Relaxed structures from a DFT study of the L12 Al3Sc(111) / 7 atomic planes of N-terminated rock-salt TaN(111) / L12 Al3Sc(111) junction

They can include metastable forms and reference structures, such as a clean host or a free molecule. Learned potentials proposed many of the starting structures, and made any amorphous part.

The stack (Al120N52Sc40Ta39), relaxed in r2SCAN under constraints:
251
Lattice="11.4422 0 0 -5.7211 9.9092 0 0 0 43" pbc="T T F"
Al 0.208 1.245 5.207
Al 3.068 1.245 5.207
Al 5.929 1.245 5.207
Al 8.79 1.245 5.207
Sc -1.222 3.722 5.207
Al 1.638 3.722 5.207
Sc 4.499 3.722 5.207
Al 7.359 3.722 5.207
Al -2.653 6.2 5.207
Al 0.208 6.2 5.207
Al 3.068 6.2 5.207
Al 5.929 6.2 5.207
Sc -4.083 8.677 5.207
Al -1.222 8.677 5.207
Sc 1.638 8.677 5.207
Al 4.499 8.677 5.207
Sc 1.638 2.071 7.575
Al 4.499 2.071 7.575
Sc 7.359 2.071 7.575
Al 10.22 2.071 7.575
Al 0.208 4.548 7.575
Al 3.068 4.548 7.575
Al 5.929 4.548 7.575
Al 8.79 4.548 7.575
Sc -1.222 7.025 7.575
Al 1.638 7.025 7.575
Sc 4.499 7.025 7.575
Al 7.359 7.025 7.575
Al -2.653 9.503 7.575
Al 0.208 9.503 7.575
Al 3.068 9.503 7.575
Al 5.929 9.503 7.575
Al 7.364 0.448 9.948
Al 3.07 2.888 9.928
Sc 1.644 5.384 9.939
Al 0.19 7.84 9.946
Al 3.088 7.844 9.939
Al 1.626 0.426 9.952
Sc 4.511 0.409 9.954
Sc 10.199 0.423 9.976
Al 0.206 2.905 9.952
Al 5.956 2.889 9.971
Al 8.782 2.91 9.988
Al -1.233 5.387 9.97
Al 4.516 5.372 9.952
Sc 7.36 5.375 10.036
Al -2.656 7.843 9.984
Al 5.915 7.845 9.984
Al 3.056 1.221 12.221
Al 1.672 3.74 12.221
Al 5.949 1.22 12.327
Al 0.181 1.303 12.267
Al 0.194 6.23 12.298
Al 3.141 6.185 12.281
Al -1.25 8.646 12.343
Sc 1.654 8.71 12.259
Al 4.477 8.678 12.342
Al 8.777 1.311 12.406
Sc 4.542 3.651 12.355
Al 7.38 3.71 12.436
Sc -1.209 3.808 12.434
Al -2.668 6.231 12.426
Al 5.91 6.199 12.418
Sc -4.153 8.708 12.422
Al 1.706 6.991 14.346
Sc 1.712 2.095 14.511
Al 4.464 1.831 14.637
Al 3.186 4.506 14.617
Al 0.146 9.348 14.606
Al -1.092 2.287 14.698
Al 0.512 4.64 14.731
Al 7.244 6.974 14.742
Al -2.747 9.451 14.709
Al 3.009 9.614 14.67
Al 5.72 9.724 14.749
Al 5.908 4.504 14.823
Sc -1.176 6.979 14.813
Sc 4.451 7.059 14.818
Sc 7.2 1.995 14.878
Al -2.528 4.487 15.27
N 4.273 4.778 16.238
N 7.248 3.852 16.253
N 8.128 0.659 16.358
N 0.009 8.418 16.38
N 5.163 1.619 16.456
N -1.373 3.164 16.5
N -2.148 5.986 16.529
N 6.324 6.885 16.47
N 1.894 2.327 16.612
N 0.881 5.158 16.57
N 3.361 7.653 16.635
N -2.919 9.071 16.582
N 5.528 9.791 16.657
Ta 1.478 7.037 17.093
Ta 3.314 1.068 17.224
Ta 0.062 1.809 17.23
Ta 6.349 0.159 17.613
Ta 5.465 3.444 17.628
Ta 8.497 2.404 17.674
Ta 2.455 4.069 17.711
Ta 7.462 5.495 17.667
Ta 4.613 6.302 17.659
Ta 3.647 9.498 17.678
Ta -0.779 4.898 17.81
Ta -1.686 7.798 17.756
Ta -4.581 8.61 17.771
N 3.794 2.56 18.726
N -0.024 6.704 18.677
N 1.809 8.75 18.749
N 1.526 0.625 18.82
N 10.067 1.415 18.782
N 6.658 1.954 18.83
N 2.671 5.947 18.847
N -1.203 9.751 18.818
N 0.608 3.509 18.854
N 8.889 4.259 18.928
N -3.474 7.144 18.952
N 5.044 8.119 18.953
N 5.799 5.247 19.058
Ta 8.175 0.734 19.911
Ta -2.931 9.076 19.931
Ta 2.082 2.398 20.049
Ta 7.066 3.792 19.987
Ta 4.008 4.491 19.961
Ta 3.18 7.761 19.977
Ta 11.059 0.09 20.116
Ta -1.973 6.114 20.072
Ta 0.052 8.291 20.063
Ta -1.163 3.025 20.237
Ta 0.898 5.376 20.159
Ta 5.012 1.571 20.25
Ta 6.302 6.903 20.395
N 6.405 0.187 21.1
N 3.206 0.919 21.286
N 0.348 1.812 21.257
N 8.362 2.534 21.301
N 4.398 6.333 21.257
N 1.525 7.16 21.333
N -4.673 8.859 21.258
N 5.421 3.47 21.407
N 2.349 4.273 21.361
N -1.043 4.772 21.44
N 7.681 5.503 21.408
N -1.686 7.946 21.384
N 3.627 9.319 21.385
Ta 9.882 1.302 22.385
Ta 3.569 2.827 22.429
Ta 0.529 3.664 22.47
Ta -0.295 6.511 22.467
Ta -3.49 7.47 22.538
Ta -1.035 9.733 22.542
Ta 1.449 0.551 22.622
Ta 6.645 1.859 22.554
Ta 5.135 8.058 22.594
Ta 1.728 8.992 22.573
Ta 5.773 5.23 22.678
Ta 2.94 5.937 22.712
Ta 8.817 4.359 22.981
N -1.205 3.012 23.541
N 11.235 0.097 23.635
N 8.085 0.726 23.637
N 1.91 2.344 23.605
N 0.99 5.436 23.625
N -2.093 6.199 23.646
N 7 3.648 23.706
N -2.929 9.294 23.734
N 3.265 7.71 23.78
N 0.127 8.332 23.778
N 4.896 1.409 23.949
N 3.979 4.65 23.863
N 6.453 6.812 23.967
Al 3.382 0.588 25.231
Sc 4.945 3.227 25.197
Al 8.768 0.717 25.431
Al 1.819 2.902 25.432
Sc 1.79 7.972 25.424
Sc -3.904 8.149 25.42
Al 0.062 0.533 25.511
Al 7.655 3.435 25.529
Al 0.64 5.376 25.515
Al -2.298 5.689 25.494
Al 4.492 8.046 25.452
Al -0.918 8.143 25.464
Al 6.015 0.643 25.602
Sc -1.066 3.127 25.603
Al 3.334 5.427 25.613
Al 6.238 5.784 25.617
Sc 1.823 1.378 27.744
Al 4.692 1.51 27.781
Sc 7.54 1.549 27.796
Al 3.313 3.869 27.786
Al 6.12 3.989 27.834
Sc -0.935 6.407 27.782
Al 7.595 6.469 27.844
Al -2.429 8.881 27.794
Al 0.453 8.881 27.841
Al 3.229 8.916 27.79
Al 6.122 8.87 27.818
Al 10.39 1.472 27.908
Al 0.449 3.874 27.891
Al 9.031 3.979 27.937
Al 1.877 6.419 27.851
Sc 4.693 6.437 27.867
Al 0.415 2.276 30.211
Al 3.276 2.276 30.191
Al 6.113 2.304 30.188
Al 8.997 2.299 30.225
Al 4.701 4.75 30.21
Al -1.002 4.756 30.217
Sc 1.866 4.76 30.193
Sc 7.558 4.781 30.205
Al 0.431 7.248 30.202
Al -2.444 7.254 30.199
Al 3.258 7.253 30.215
Al 6.15 7.254 30.218
Al -3.874 9.698 30.185
Sc -1.017 9.724 30.165
Al 1.838 9.723 30.202
Sc 4.696 9.704 30.187
Al 0.415 0.637 32.588
Al 3.276 0.637 32.588
Al 6.136 0.637 32.588
Al 8.997 0.637 32.588
Sc -1.015 3.114 32.588
Al 1.846 3.114 32.588
Sc 4.706 3.114 32.588
Al 7.567 3.114 32.588
Al -2.445 5.592 32.588
Al 0.415 5.592 32.588
Al 3.276 5.592 32.588
Al 6.136 5.592 32.588
Sc -3.875 8.069 32.588
Al -1.015 8.069 32.588
Sc 1.846 8.069 32.588
Al 4.706 8.069 32.588
Sc 1.846 1.463 34.956
Al 4.706 1.463 34.956
Sc 7.567 1.463 34.956
Al 10.427 1.463 34.956
Al 0.415 3.94 34.956
Al 3.276 3.94 34.956
Al 6.136 3.94 34.956
Al 8.997 3.94 34.956
Sc -1.015 6.417 34.956
Al 1.846 6.417 34.956
Sc 4.706 6.417 34.956
Al 7.567 6.417 34.956
Al -2.445 8.895 34.956
Al 0.415 8.895 34.956
Al 3.276 8.895 34.956
Al 6.136 8.895 34.956

The stack (Al120N52Sc40Ta39), relaxed in r2SCAN under constraints:
251
Lattice="11.4422 0 0 -5.7211 9.9092 0 0 0 43" pbc="T T F"
Al -0.174 1.906 4.865
Al 2.687 1.906 4.865
Al 5.548 1.906 4.865
Al 8.408 1.906 4.865
Sc -1.604 4.383 4.865
Al 1.257 4.383 4.865
Sc 4.117 4.383 4.865
Al 6.978 4.383 4.865
Al -3.034 6.86 4.865
Al -0.174 6.86 4.865
Al 2.687 6.86 4.865
Al 5.548 6.86 4.865
Sc -4.464 9.338 4.865
Al -1.604 9.338 4.865
Sc 1.257 9.338 4.865
Al 4.117 9.338 4.865
Al 2.687 0.254 7.233
Al 5.548 0.254 7.233
Al 8.408 0.254 7.233
Al 11.269 0.254 7.233
Sc 1.257 2.731 7.233
Al 4.117 2.731 7.233
Sc 6.978 2.731 7.233
Al 9.838 2.731 7.233
Al -0.174 5.209 7.233
Al 2.687 5.209 7.233
Al 5.548 5.209 7.233
Al 8.408 5.209 7.233
Sc -1.604 7.686 7.233
Al 1.257 7.686 7.233
Sc 4.117 7.686 7.233
Al 6.978 7.686 7.233
Al 1.259 1.085 9.62
Sc 4.116 1.086 9.619
Al 6.981 1.073 9.588
Sc 9.846 1.081 9.647
Al 2.672 3.547 9.614
Al -0.167 3.552 9.618
Al 5.549 3.554 9.602
Al 8.41 3.555 9.607
Al -1.606 6.034 9.61
Al 4.119 6.036 9.6
Sc 6.974 6.035 9.617
Al -3.034 8.518 9.607
Al -0.178 8.51 9.594
Al 2.694 8.509 9.59
Al 5.545 8.51 9.618
Sc 1.263 6.029 9.663
Sc -1.6 4.394 11.928
Sc 4.11 4.387 11.896
Sc 1.262 9.31 11.894
Al 5.587 1.914 12.04
Al 8.375 1.904 12.046
Al -3.044 6.844 12.007
Al -0.148 6.835 12.04
Al 2.707 6.846 12.03
Al 5.575 6.829 12.04
Sc -4.473 9.332 11.963
Al -1.594 9.374 12.002
Al -0.17 1.923 12.09
Al 2.673 1.919 12.08
Al 6.978 4.335 12.057
Al 1.258 4.351 12.141
Al 4.105 9.361 12.052
Al 2.731 0.266 14.337
Al 9.743 2.759 14.29
Al 8.329 5.227 14.343
Sc -1.597 7.737 14.33
Al 1.267 7.717 14.337
Al 11.195 0.243 14.397
Al 5.616 0.338 14.353
Al 8.389 0.289 14.378
Al 4.205 2.66 14.351
Al 5.58 5.072 14.391
Sc 4.137 7.598 14.415
Al 6.963 7.645 14.438
Al 2.672 5.142 14.49
Al -0.226 5.248 14.512
Sc 1.22 2.688 14.959
Sc 7.041 2.748 15.865
Ta 4.064 3.794 16.817
Ta 0.111 7.368 16.84
Ta 10.187 2.156 16.866
Ta 5.358 8.975 16.902
N 0.606 2.713 17.243
N -1.235 8.688 17.311
N 3.624 1.99 17.439
N 4.866 7.152 17.38
N -4.285 9.462 17.429
N 9.685 0.356 17.451
N 6.697 1.224 17.503
N 8.757 3.379 17.45
N 5.929 4.07 17.455
N 2.617 4.966 17.459
N -0.397 5.574 17.509
N 1.815 8.009 17.488
N -3.414 6.402 17.598
Ta -2.962 8.239 18.266
Ta 4.798 0.731 18.417
Ta 1.044 4.348 18.423
Ta -2.136 5.153 18.393
Ta 2.236 9.656 18.509
Ta 1.848 1.35 18.591
Ta 6.085 5.995 18.569
Ta 3.154 6.734 18.623
Ta 7.031 2.844 18.697
N 4.413 5.3 19.666
N -2.482 9.799 19.679
N 0.092 0.981 19.769
N 2.189 3.173 19.836
N -0.815 3.993 19.843
N 7.632 4.662 19.826
N 1.438 6.072 19.799
N -1.718 6.935 19.781
N 6.758 7.629 19.79
N 3.564 8.591 19.77
N 0.521 9.415 19.8
N 8.352 1.603 19.871
N 5.399 2.304 19.884
Ta -4.345 9.473 20.724
Ta 3.529 1.818 20.819
Ta 4.794 7.218 20.843
Ta 9.912 0.505 20.881
Ta 1.706 7.916 20.879
Ta 5.777 4.371 21.016
Ta 2.933 4.872 21.027
Ta -0.314 5.85 20.977
Ta -1.036 8.599 20.954
Ta 0.421 2.707 21.111
Ta 9.018 3.279 21.064
Ta -3.362 6.381 21.162
Ta 6.687 1.151 21.286
N 1.833 1.237 22.114
N 4.097 3.55 22.128
N -3.02 8.273 22.126
N 5.396 9.029 22.079
N 2.34 9.644 22.138
N 4.758 0.587 22.186
N 7.109 2.988 22.175
N 0.975 4.496 22.218
N -2.025 5.131 22.194
N 6.132 6.041 22.178
N 3.099 6.724 22.163
N 10.051 2.038 22.321
N 0.058 7.391 22.325
Ta 0.096 1.036 23.342
Ta 7.544 4.703 23.326
Ta 0.528 9.183 23.305
Ta 5.35 2.561 23.448
Ta -0.851 3.816 23.429
Ta 6.87 7.537 23.448
Ta 3.065 0.002 23.478
Ta 1.267 6.155 23.543
Ta 3.447 8.465 23.458
N 1.889 7.905 24.439
N -4.377 9.488 24.448
N 9.749 0.281 24.543
N 6.532 1.06 24.525
N 0.523 2.584 24.546
N -0.323 5.636 24.548
N 4.969 7.427 24.506
N 3.695 1.704 24.566
N 8.753 3.411 24.638
N 5.84 4.253 24.613
N -1.259 8.815 24.582
N -3.377 6.379 24.679
N 2.676 4.911 25.027
Ta 8.336 1.564 25.24
Ta 2.304 2.974 25.254
Ta 4.546 5.614 25.254
Ta -1.574 6.958 25.268
Sc 5.408 9.156 25.767
Sc 4.986 0.479 25.919
Sc 7.775 4.685 26.149
Sc 2.247 5.034 27.52
Al 0.745 2.517 27.604
Al -0.824 5.135 27.575
Al 0.635 7.592 27.629
Al 7.931 0.016 27.664
Al 2.092 0.084 27.715
Al 6.523 2.441 27.701
Al 3.674 2.494 27.728
Al 9.338 2.457 27.716
Al 3.711 7.487 27.692
Al 5.187 4.962 27.793
Al 6.492 7.442 27.842
Al -2.159 7.638 27.82
Al 0.733 0.884 29.983
Al 3.621 0.865 30.003
Al 6.488 0.876 29.991
Al 9.319 0.884 30.01
Al 2.177 3.34 29.993
Sc -0.676 3.389 30.027
Al 7.903 3.368 29.983
Al -2.128 5.855 30.01
Al 0.705 5.872 29.963
Al 3.642 5.858 30.023
Al -0.68 8.344 30.025
Al 5.042 8.347 30.02
Sc 5.044 3.354 30.131
Al 6.498 5.841 30.073
Sc 2.173 8.29 30.08
Sc -3.551 8.339 30.211
Al -0.69 1.727 32.42
Sc 2.175 1.723 32.428
Sc 7.897 1.717 32.447
Al -2.113 4.191 32.423
Al 0.745 4.198 32.42
Al 3.598 4.195 32.445
Sc -0.684 6.674 32.436
Al 2.172 6.661 32.43
Sc 5.032 6.667 32.448
Al 0.756 9.144 32.442
Al 3.599 9.148 32.437
Al 5.041 1.713 32.452
Al 6.468 4.187 32.46
Al -3.541 6.67 32.474
Al -4.992 9.161 32.47
Al -2.109 9.153 32.472
Al 2.178 0.066 34.826
Sc 5.038 0.066 34.826
Al 7.899 0.066 34.826
Sc 10.76 0.066 34.826
Al 0.748 2.543 34.826
Al 3.608 2.543 34.826
Al 6.469 2.543 34.826
Al 9.329 2.543 34.826
Al -0.683 5.02 34.826
Sc 2.178 5.02 34.826
Al 5.038 5.02 34.826
Sc 7.899 5.02 34.826
Al -2.113 7.498 34.826
Al 0.748 7.498 34.826
Al 3.608 7.498 34.826
Al 6.469 7.498 34.826
Al 0.748 0.892 37.194
Al 3.608 0.892 37.194
Al 6.469 0.892 37.194
Al 9.329 0.892 37.194
Sc -0.683 3.369 37.194
Al 2.178 3.369 37.194
Sc 5.038 3.369 37.194
Al 7.899 3.369 37.194
Al -2.113 5.846 37.194
Al 0.748 5.846 37.194
Al 3.608 5.846 37.194
Al 6.469 5.846 37.194
Sc -3.543 8.323 37.194
Al -0.683 8.323 37.194
Sc 2.178 8.323 37.194
Al 5.038 8.323 37.194

The stack (Al120N52Sc40Ta39), relaxed in r2SCAN under constraints:
251
Lattice="11.4422 0 0 -5.7211 9.9092 0 0 0 43" pbc="T T F"
Al -0.174 1.575 4.8
Al 2.687 1.575 4.8
Al 5.548 1.575 4.8
Al 8.408 1.575 4.8
Sc -1.604 4.053 4.8
Al 1.257 4.053 4.8
Sc 4.117 4.053 4.8
Al 6.978 4.053 4.8
Al -3.034 6.53 4.8
Al -0.174 6.53 4.8
Al 2.687 6.53 4.8
Al 5.548 6.53 4.8
Sc -4.464 9.007 4.8
Al -1.604 9.007 4.8
Sc 1.257 9.007 4.8
Al 4.117 9.007 4.8
Sc 1.257 2.401 7.168
Al 4.117 2.401 7.168
Sc 6.978 2.401 7.168
Al 9.838 2.401 7.168
Al -0.174 4.878 7.168
Al 2.687 4.878 7.168
Al 5.548 4.878 7.168
Al 8.408 4.878 7.168
Sc -1.604 7.356 7.168
Al 1.257 7.356 7.168
Sc 4.117 7.356 7.168
Al 6.978 7.356 7.168
Al -3.034 9.833 7.168
Al -0.174 9.833 7.168
Al 2.687 9.833 7.168
Al 5.548 9.833 7.168
Al 1.257 0.751 9.53
Al -0.17 3.233 9.535
Al 2.697 3.223 9.537
Al 5.559 3.218 9.547
Al 8.404 3.227 9.544
Al -1.601 5.704 9.533
Al -3.037 8.184 9.529
Al 5.539 8.178 9.538
Sc 4.119 0.746 9.567
Al 6.977 0.764 9.553
Sc 9.836 0.752 9.596
Sc 1.266 5.707 9.568
Al 4.123 5.707 9.551
Sc 6.977 5.705 9.58
Al -0.176 8.183 9.551
Al 2.692 8.177 9.55
Al 2.7 1.547 11.935
Sc 4.136 4.033 11.892
Sc -1.58 4.057 11.88
Al 1.278 4.08 11.938
Al -3.006 6.564 11.944
Sc -4.484 9.021 11.855
Sc 1.278 9.02 11.868
Al -0.196 1.57 11.958
Al 5.567 1.56 11.97
Al 8.393 1.595 12.003
Al 6.999 4.041 11.952
Al 2.71 6.53 11.984
Al 5.545 6.541 11.961
Al -0.187 6.569 11.986
Al -1.608 8.968 12.01
Al 4.116 8.991 11.985
Sc 1.261 2.38 14.221
Al 5.633 4.917 14.223
Al 8.48 4.99 14.191
Al 1.241 7.417 14.24
Al 7.064 7.383 14.206
Al 4.089 2.291 14.271
Al 2.879 4.758 14.345
Al -0.014 4.932 14.261
Al -0.307 9.726 14.341
Al 5.541 9.838 14.258
Al 2.623 9.86 14.323
Al 9.846 2.601 14.372
Al -3.083 9.692 14.436
Sc 6.951 2.413 14.552
Sc 4.106 7.363 14.609
Sc -1.303 6.93 15.906
Ta 1.828 5.996 16.599
Ta 8.963 1.295 16.744
Ta 0.665 0.656 16.834
Ta -0.278 3.674 16.787
Ta 8.113 4.388 16.785
Ta 4.936 5.185 16.809
Ta 0.978 9.059 16.778
Ta 2.812 2.882 16.855
Ta -4.207 7.572 16.899
N 7.497 2.529 17.117
N 3.637 6.67 17.115
N 0.407 7.227 17.313
N -1.572 5.098 17.386
N 6.76 5.708 17.356
N 5.432 0.354 17.537
N 2.418 1.09 17.523
N -0.729 1.873 17.522
N 4.581 3.416 17.504
N 1.483 4.242 17.505
N -2.389 7.902 17.504
N 5.859 8.794 17.504
N 2.771 9.472 17.498
Ta 5.735 2.009 18.681
Ta 4.122 8.201 18.696
Ta -2.028 9.762 18.7
Ta -1.249 6.68 18.881
N 4.11 1.766 19.842
N 10.194 0.026 19.851
N 7.082 0.991 19.904
N 1.027 2.428 19.939
N 5.352 7.006 19.882
N 2.59 7.799 19.944
N -0.739 8.405 19.913
N -3.699 9.177 19.875
N 6.274 3.721 20.018
N 0.039 5.514 20.004
N -2.845 6.189 19.972
N 3.306 4.682 20.099
N 9.409 3.148 20.216
Ta -0.599 1.818 20.76
Ta 1.54 4.282 20.753
Ta 2.57 9.685 20.829
Ta 2.431 1.142 20.878
Ta 6.034 8.831 20.855
Ta 6.794 5.924 21.036
Ta 5.216 0.257 21.053
Ta 7.632 2.85 21.137
Ta 4.495 3.561 21.171
Ta -2.409 7.884 21.245
Ta 0.571 7.253 21.325
Ta -1.547 4.752 21.376
Ta 3.722 6.595 21.366
N 1.92 6.008 22.01
N 2.648 2.939 22.137
N -0.143 3.561 22.126
N 8.051 4.524 22.1
N 5.067 5.258 22.062
N 0.57 0.642 22.162
N 8.83 1.161 22.202
N -1.091 6.727 22.194
N -4.28 7.525 22.215
N 4.196 8.367 22.177
N 1.06 9.093 22.189
N -2.186 9.789 22.248
N 5.945 2.049 22.263
Ta -3.82 9.239 23.338
Ta 6.882 0.859 23.514
Ta 1.13 2.624 23.515
Ta 4.348 9.855 23.584
N -0.707 1.792 24.368
N 2.205 1.188 24.508
N 5.82 8.794 24.549
N 5.296 0.422 24.649
N 7.638 2.522 24.643
N 1.414 4.221 24.573
N -2.605 8.029 24.624
N 2.756 9.577 24.621
N -1.564 4.775 24.745
N 0.517 7.387 24.88
N 4.452 3.456 24.991
N 3.641 6.637 24.979
Ta 9.486 2.919 25.227
Ta 3.828 1.6 25.396
Ta -2.738 6.244 25.42
Ta 6.328 3.747 25.454
Ta 3.054 4.81 25.503
Ta 0.174 5.568 25.531
N 6.768 5.686 25.509
Ta -0.94 8.615 25.504
Ta 5.444 7.237 25.577
Ta 2.275 7.948 25.603
Al 1.634 0.544 27.842
Sc 10.18 0.456 27.777
Al 0.113 3 27.77
Al -2.664 7.888 27.824
Al 7.338 0.386 27.932
Al 3.015 2.932 27.896
Al 8.703 2.906 27.937
Al -1.312 5.437 27.884
Sc 7.239 5.427 27.929
Al 5.876 2.868 27.989
Al 4.425 5.391 28.035
Al 0.247 7.883 28.006
Sc 4.463 0.418 28.112
Sc 1.619 5.428 28.108
Al 5.921 7.943 28.092
Al 3.101 7.881 28.15
Al 0.156 1.287 30.286
Al 8.769 1.272 30.299
Sc -1.264 3.764 30.346
Al 7.322 3.753 30.327
Al -2.676 6.242 30.309
Sc -4.074 8.733 30.348
Al 3.014 1.292 30.354
Al 5.917 1.269 30.387
Al 1.585 3.728 30.35
Sc 4.459 3.739 30.391
Al 0.161 6.232 30.389
Al 3.057 6.229 30.406
Al 5.902 6.237 30.376
Al -1.246 8.691 30.388
Al 4.489 8.753 30.35
Sc 1.602 8.701 30.458
Sc 1.602 2.108 32.719
Sc 7.338 2.11 32.715
Al 10.19 2.098 32.72
Al 8.753 4.586 32.73
Sc -1.256 7.058 32.721
Sc 4.472 7.068 32.725
Al 7.329 7.062 32.74
Al -2.682 9.545 32.748
Al 5.903 9.55 32.734
Al 4.469 2.11 32.76
Al 0.171 4.578 32.751
Al 3.037 4.58 32.761
Al 5.904 4.587 32.752
Al 1.61 7.058 32.777
Al 0.173 9.544 32.772
Al 3.049 9.549 32.763
Al 1.611 0.457 35.128
Sc 4.472 0.457 35.128
Al 7.332 0.457 35.128
Sc 10.193 0.457 35.128
Al 0.181 2.934 35.128
Al 3.042 2.934 35.128
Al 5.902 2.934 35.128
Al 8.763 2.934 35.128
Al -1.249 5.411 35.128
Sc 1.611 5.411 35.128
Al 4.472 5.411 35.128
Sc 7.332 5.411 35.128
Al -2.68 7.889 35.128
Al 0.181 7.889 35.128
Al 3.042 7.889 35.128
Al 5.902 7.889 35.128
Al 0.181 1.283 37.496
Al 3.042 1.283 37.496
Al 5.902 1.283 37.496
Al 8.763 1.283 37.496
Sc -1.249 3.76 37.496
Al 1.611 3.76 37.496
Sc 4.472 3.76 37.496
Al 7.332 3.76 37.496
Al -2.68 6.237 37.496
Al 0.181 6.237 37.496
Al 3.042 6.237 37.496
Al 5.902 6.237 37.496
Sc -4.11 8.714 37.496
Al -1.249 8.714 37.496
Sc 1.611 8.714 37.496
Al 4.472 8.714 37.496
